DFT results

monoclinic Fr6At2Br3 [C2/m] was studied in r2SCAN+rVV10, where its nearest-neighbour Fr–Br distance equals 3.69 angstrom and its nearest-neighbour Fr–At distance equals 3.95 angstrom.
monoclinic NaBiSn2Br8 [P2/m] was studied in r2SCAN+rVV10, where its nearest-neighbour Bi–Br distance equals 2.86 angstrom, its nearest-neighbour Sn–Br distance equals 2.86 angstrom and its nearest-neighbour Na–Br distance equals 2.91 angstrom.
rhombohedral AgReF6 [R-3] was studied in DFT (r2SCAN), where its nearest-neighbour Re–F distance equals 1.90 angstrom and its nearest-neighbour Ag–F distance equals 2.43 angstrom.
Within r2SCAN+U, CaBiMn2O6 [Pmn21] is found to have a nearest-neighbour Mn–O distance of 1.95 angstrom, a nearest-neighbour Bi–O distance of 2.34 angstrom and a nearest-neighbour Ca–O distance of 2.35 angstrom.
C6H6CuN5 [Pmmn] was studied in r2SCAN+rVV10, where its nearest-neighbour C–H distance equals 1.09 angstrom, its nearest-neighbour C–N distance equals 1.15 angstrom and its nearest-neighbour Cu–N distance equals 1.94 angstrom.
TiHg2Cd [P4/mmm] was studied in DFT (r2SCAN), where its nearest-neighbour Hg–Cd distance equals 3.02 angstrom and its nearest-neighbour Ti–Hg distance equals 3.02 angstrom.
monoclinic RbLiUTe3 [P21/m] was studied in r2SCAN+rVV10, where its nearest-neighbour Li–Te distance equals 2.76 angstrom, its nearest-neighbour U–Te distance equals 2.98 angstrom and its nearest-neighbour Rb–Te distance equals 3.69 angstrom.
Within DFT (r2SCAN), trigonal PtAgTlH6 [P312] is found to have a nearest-neighbour Pt–H distance of 1.65 angstrom, a nearest-neighbour Ag–H distance of 2.08 angstrom and a nearest-neighbour Tl–H distance of 2.54 angstrom.
hexagonal K3NaRe2O9 [P63/mmc] was studied in DFT (r2SCAN), where its nearest-neighbour Re–O distance equals 1.76 angstrom, its nearest-neighbour Na–O distance equals 2.32 angstrom and its nearest-neighbour K–O distance equals 2.81 angstrom.
orthorhombic ScRuAs [Ima2] was studied in DFT (r2SCAN), where its nearest-neighbour Ru–As distance equals 2.49 angstrom and its nearest-neighbour Sc–As distance equals 2.70 angstrom.
orthorhombic K2VBr4 [Cmmm] was studied in r2SCAN+U+rVV10, where its nearest-neighbour V–Br distance equals 2.68 angstrom and its nearest-neighbour K–Br distance equals 3.21 angstrom.
Within r2SCAN+rVV10, rhombohedral Rb4Ce3ScTe8 [R-3m] is found to have a nearest-neighbour Sc–Te distance of 3.02 angstrom, a nearest-neighbour Ce–Te distance of 3.19 angstrom and a nearest-neighbour Rb–Te distance of 3.59 angstrom.
Within r2SCAN+rVV10, monoclinic Sr2Ag2USe5 [C2/m] is found to have a nearest-neighbour Ag–Se distance of 2.62 angstrom, a nearest-neighbour U–Se distance of 2.80 angstrom and a nearest-neighbour Sr–Se distance of 3.11 angstrom.
Y2Fe2Ga2C [C2/m] was studied in DFT (r2SCAN), where its nearest-neighbour Fe–C distance equals 1.87 angstrom, its nearest-neighbour Fe–Ga distance equals 2.47 angstrom and its nearest-neighbour Y–C distance equals 2.52 angstrom.
monoclinic BaZrCl6 [C2/c] was studied in r2SCAN+rVV10, where its nearest-neighbour Zr–Cl distance equals 2.45 angstrom and its nearest-neighbour Ba–Cl distance equals 3.14 angstrom.
Within DFT (r2SCAN), orthorhombic YMg2Pt2 [Cmc21] is found to have a nearest-neighbour Mg–Pt distance of 2.58 angstrom and a nearest-neighbour Y–Pt distance of 2.92 angstrom.